* CsRbBr2 (space group P4/mmm): r2SCAN+D3(BJ) (remark: doubtful: it includes the strain energy of another functional's geometry) energy of mixing from RbBr and CsBr in the Fm-3m structure 13.49 meV/atom